Simulation summary

r2SCAN meta-GGA run on chalcopyrite SnZnP2, Sn-site Na, 1/8 substitution finished: ⟨d⟩ from the doped site to its 4 NNs = 3.309 angstrom, ΔV_atom/V_atom = 2.347 %
DD-RSH-CAM run on rhombohedral KFrCl2 [R-3m], K-site Rb, 1/7 substitution finished: calculated widest band gap in the vicinity of the Fermi level = 8.211 eV, calculated gap between the highest occupied and lowest unoccupied levels = 8.211 eV
WC run on hexagonal AuKCl2(11-20) surface [P6_3/mmc], film thickness 7.4 Å finished: EA = 1.8 eV
r2SCAN meta-GGA run on Y5Co2Cu [Fmmm], neutral Cu-on-Co antisite, 32-atom cell finished: largest displacement of a host atom = 0.119 angstrom
DFT (PBEsol) run on Ca2LaTaO6 [C2/m] finished: bulk modulus B0 = 139 GPa
DFT (PBEsol) run on orthorhombic Cu6Pd5Pt [Cmmm] finished: calculated energy band gap = 0.0 eV
DFT (PBEsol) run on tetragonal Al7AgLa2 [P4mm], neutral missing Ag atom, 40-atom simulation cell, with respect to the elemental phases finished: E_f = 1.1 eV
r2SCAN meta-GGA run on monoclinic Al5InAs6(1 0 0) surface [C2], film thickness 12.2 Å finished: E_vac − E_VBM = 5.6 eV
MACE-MPA-0 (machine-learned potential) run on SnSb2Te4 [R-3m], As substituting for Sn, 1 in 4 (remark: doubtful: it includes the strain energy of another functional's geometry) finished: ΔE_sub = 0.9 eV
DFT (PBEsol) run on tetragonal Ir7Fe [I4/mmm], Fe-site Co, 1/4 substitution finished: lattice constant a = 5.376 angstrom, c-axis length = 7.608 angstrom, ⟨d⟩ from the doped site to its 12 NNs = 2.687 angstrom, ΔV_atom/V_atom = -0.176 %
r2SCAN meta-GGA run on trigonal Y2CF2(11-20) surface [P-3m1], film thickness 7.3 Å finished: E_vac − E_VBM = 3.0 eV
HSE06 hybrid DFT run on V3W2Mo3 [Immm], (010) surface, 10.9 Å film finished: calculated energy band gap = 0.0 eV
r2SCAN meta-GGA run on triclinic Ti3Se5 [P-1], Se-site P (site 3 of 5), 1/20 substitution finished: ΔE_sub = 0.9 eV
DFT (PBEsol) run on tetragonal CuPt2W(1 1 0) surface [P4/mmm], film thickness 3.9 Å finished: DOS near EF (about ±0.2 eV) = 0.847 states/eV per atom
HSE06 hybrid DFT run on tetragonal TiSrO3, Sr-site Ba, 1/8 substitution (remark: doubtful: it includes the strain energy of another functional's geometry) finished: ΔE_sub = 0.3 eV
DFT (PBEsol) run on orthorhombic CoIr2W [Amm2], Ir-site Cu (site 3 of 3), 1/16 substitution finished: lattice constant a = 4.264 angstrom, b = 5.396 angstrom, c-axis length = 9.272 angstrom, ⟨d⟩ from the doped site to its 12 NNs = 2.652 angstrom, ΔV_atom/V_atom = -0.642 %
r2SCAN+D3(BJ)-ATM run on orthorhombic Ga2Rh2Sr [Cmme], Ga-site Al (4-fold site), 1/12 substitution finished: ΔE_sub = -0.2 eV
HSE06 hybrid DFT run on monoclinic Bi3Au4Na2Rb6Sb [Cm] finished: average distance between Sb and its 2 nearest neighbours = 2.663 angstrom, average distance between Bi and its 2 nearest neighbours = 2.743 angstrom
PBEsol+D3 run on rhombohedral CsO3Br(11-20) surface [R3m], film thickness 12.9 Å finished: EA = 1.7 eV
DFT (PBEsol) run on tetragonal Pt2CaGeSi [P4/nmm], neutral native Pt interstitial, 30-atom supercell finished: DOS near EF (about ±0.4 eV) = 0.397 states/eV per atom
r2SCAN meta-GGA run on tetragonal NiPt4Fe4(1 0 0) surface [I4/mmm], film thickness 8.1 Å finished: E_vac − EF = 4.6 eV
HSE06 hybrid DFT run on D019 GaFe3, Ga-site Co, 1/6 substitution finished: DOS near EF (about ±0.4 eV) = 0.340 states/eV per atom, spin polarization around the Fermi energy = -34.39 %, net magnetic moment of the simulation cell (spin only) = 54.48 μB, max. atomic spin moment ms = 3.166 μB
SevenNet-l3i5 (machine-learned potential) run on orthorhombic WNb(0 1 0) surface [Amm2], film thickness 11.2 Å finished: specific surface energy = 3.2 J m-2
DFT (PBEsol) run on cubic AgPd2Se4 [Fd-3m], neutral Ag-on-Pd antisite, 56-atom simulation cell, with respect to the elemental phases finished: E_f = 1.1 eV